When a (011)-oriented surface of Li2Ag8Pb5Mg5S20 in C2 is calculated with r2SCAN+rVV10 (remark: may be polar), the surface energy γ is 0.54 J m-2.
When CoPt2Al2 in I4/mmm is calculated with DFT (r2SCAN), the average volume per atom is 13.4 Å^3/atom.
When Zr8GeSi7 in C2 is calculated with DFT (r2SCAN), the average energy of a set of vacancies is 2.14 eV.
We ran RPBE on CaCu11 in I41/amd (remark: relaxed again to a volume 8% larger than its try's) and found that its hydrogen adsorption energy calculated with the RPBE functional is -0.22 eV and its energy of adsorption of CO (GGA-RPBE) is -0.82 eV.
We ran r2SCAN+rVV10 on a (100)-oriented surface of Ca4AgAsSe2 in I4/mmm and found that its surface energy γ is 0.54 J m-2.
When a (001)-oriented surface of Pd3Pt5Au4 in Pmmm is calculated with DFT (r2SCAN), the E_ads(O) from r2SCAN is 2.41 eV, the r²SCAN adsorption energy of OOH is 4.21 eV and the r²SCAN adsorption energy difference ΔE_O − ΔE_OOH is -1.80 eV.
When CsTi2W7Si18N36 in P-6m2 is calculated with DFT (r2SCAN), the average volume per atom is 13.3 Å^3/atom.
When a (211)-oriented surface of Mo2CoB2 in Immm is calculated with RPBE, the hydrogen adsorption energy calculated with the RPBE functional is -0.64 eV, the nitrogen adsorption energy calculated with the RPBE functional is -0.89 eV and the DFT-RPBE ΔΔE_ads(H − N) is 0.24 eV.
When Ta4GeC3 in P6_3/mmc is calculated with DFT (PBEsol), the shear modulus is 142 GPa and the Young's modulus is 362 GPa.
When sodium bismuth sulfide in Fd-3m is calculated with DFT (r2SCAN), the average volume per atom is 23.8 Å^3/atom.
We ran DFT (r2SCAN) on V3W2O12 in Pbcn and found that its compression modulus is 90 GPa.
We ran rev-vdW-DF2 on monoclinic germanium arsenide and found that its magnetic moment is 0.00 Bohr magnetons per atom.
When Ir3Si (I4/mcm) is measured, the formation enthalpy is -36.7 kcal/mol (298 K). We ran BEEF-vdW on Ir3Si in I4/mcm and found that its enthalpy of formation is -0.37 eV atom⁻¹.
We ran DFT (r2SCAN) on Ni2Pd in P2/m and found that its magnetic moment is 0.67 Bohr magnetons per atom.
When Ag2S (α) is measured, the formation enthalpy is -32.6 kJ/mol (298.15 K). When silver sulphide in Pn-3m is calculated with r2SCAN+rVV10, the enthalpy of formation is 0.00 eV atom⁻¹.
We ran DFT (r2SCAN) on Ti7N8 in R3m and found that its average volume per atom is 9.9 Å^3/atom.
When PbLa2Sb2Te2Se in P4/nmm is calculated with DFT (PBEsol), the shear modulus is 28 GPa and the Young's modulus is 73 GPa.
When Sc4C2SbHF in P63mc is calculated with DFT (r2SCAN), the compression modulus is 115 GPa.
When a (10-16)-oriented surface of YPt2Al in P6_3/mmc is calculated with DFT (r2SCAN), the workfunction is 3.60 eV.
We ran r2SCAN+rVV10, without spin-orbit coupling, averaged at 300 K, over all directions on Na3Pr2YO6 in Fddd and found that its ⟨mh*⟩ is 1.00 m_e.
We ran DFT (r2SCAN) on MgZn3Te4 in P-43m and found that its compression modulus is 46 GPa.
When Mn2Rh3Bi in P-3m1 is calculated with DFT (r2SCAN), the compression modulus is 163 GPa.
When Ag31Cu(SO4)8Te8 in R3 is calculated with DFT (r2SCAN), the average volume per atom is 16.6 Å^3/atom.
When YScGa3 in Cmcm is calculated with DFT (r2SCAN), the average volume per atom is 20.6 Å^3/atom.
We ran DFT (r2SCAN) on GdZr7O15F in P1 and found that its ρ is 6.22 g/cm3, its E_compound − E_competing phases is 42 meV/atom and its atomisation energy per atom is 7.39 eV atom⁻¹.
When Sr12Ga14O33 in P1 is calculated with hybrid DFT (HSE06), the theoretical Eg^dir is 3.70 eV, the ρ is 4.20 g/cm3 and the E_compound − E_competing phases is 15 meV/atom.
We ran DFT (r2SCAN) on a (110)-oriented surface of Pt3CuBe4 in Im-3m and found that its surface energy γ is 1.65 J m-2.
When GaAs (F-43m) is measured, the band gap is 1.43 eV (zincblende). When ZB gallium arsenide (start: r²SCAN) is calculated with GW (G₀W₀@r2SCAN), the theoretical band gap is 1.47 eV.
We ran DFT (r2SCAN) on Pb7PtCr8O32 in P1 and found that its compression modulus is 39 GPa.
We ran DFT (r2SCAN) on K3TiS3 in Cmce and found that its average volume per atom is 28.6 Å^3/atom.
We ran r2SCANh on Mg7HgCd16Zn8O32 in C2/m and found that its theoretical band gap is 1.39 eV.
When Lu3Al3V2O12 in Ia-3d is calculated with DFT (r2SCAN), the compression modulus is 187 GPa.